Computed values

RuAg2Cu3 (P3m1) by TPSS (remark: doubtful) => spin polarization near the Fermi level 5.36 %